DFT (r2SCAN) predicts that Ti2CuAl (P4/mmm) has a L* of 75, a CIELAB a* of 0.00, a CIELAB yellow-blue coordinate b* of -1 and a C*_ab of 1.
DFT (r2SCAN) predicts that Be4MoW (P-3m1, No. 164) has a L* of 80, a CIELAB a* of 1, a CIELAB yellow-blue coordinate b* of 3 and a C*_ab of 3.
DFT (r2SCAN) predicts that Ca2Pd (I4/mcm, No. 140) has a L* of 84, a CIELAB a* of 1, a CIELAB yellow-blue coordinate b* of 22 and a C*_ab of 22.
DFT (r2SCAN) gives GaSbZr4 (P4/mcc, No. 124) a L* of 77, a CIELAB a* of -2, a CIELAB yellow-blue coordinate b* of 5 and a C*_ab of 5.
DFT (r2SCAN) predicts that DyNi4Au (F-43m) has a L* of 84, a CIELAB a* of -2, a CIELAB yellow-blue coordinate b* of 7 and a C*_ab of 7.
DFT (r2SCAN) gives Ca8Pd2Sb (C2/m, No. 12) a L* of 74, a CIELAB a* of 7, a CIELAB yellow-blue coordinate b* of 10 and a C*_ab of 12.
DFT (r2SCAN) gives AsGe2Rh5 (Pbam, No. 55) a L* of 78, a CIELAB a* of -2, a CIELAB yellow-blue coordinate b* of 3 and a C*_ab of 4.
DFT (r2SCAN) gives Al4Ni3Pt (P4/mmm, No. 123) a L* of 68, a CIELAB a* of 2, a CIELAB yellow-blue coordinate b* of -13 and a C*_ab of 13.
r²SCAN+rVV10 gives AsSe4Te (C2/m, No. 12) a L* of 76, a CIELAB a* of -3, a CIELAB yellow-blue coordinate b* of -3 and a C*_ab of 4.
r²SCAN+rVV10 gives Na3Sn4Cl12 (Im-3) a L* of 41, a CIELAB a* of 0.00, a CIELAB yellow-blue coordinate b* of -10 and a C*_ab of 10.
r²SCAN+rVV10 gives CoInSn2Te (P4/mmm) a L* of 82, a CIELAB a* of -2, a CIELAB yellow-blue coordinate b* of -2 and a C*_ab of 3.
DFT (r2SCAN) gives AuCu3Pd4 (Pmma, No. 51) a L* of 82, a CIELAB a* of 0.00, a CIELAB yellow-blue coordinate b* of 4 and a C*_ab of 4.
DFT (r2SCAN) predicts that TiV2Ir (F-43m) has a L* of 81, a CIELAB a* of 2, a CIELAB yellow-blue coordinate b* of -1 and a C*_ab of 2.
DFT (r2SCAN) gives Ag3Ga2Zn7 (P2/m, No. 10) a L* of 92, a CIELAB a* of 0.00, a CIELAB yellow-blue coordinate b* of -1 and a C*_ab of 1.
DFT (r2SCAN) predicts that CuPtSn2Zn3 (P63/mmc, No. 194) has a L* of 86, a CIELAB a* of 0.00, a CIELAB yellow-blue coordinate b* of 1 and a C*_ab of 1.
DFT (r2SCAN) predicts that As2NbSi2Ti (P4mm, No. 99) has a L* of 76, a CIELAB a* of 0.00, a CIELAB yellow-blue coordinate b* of -3 and a C*_ab of 3.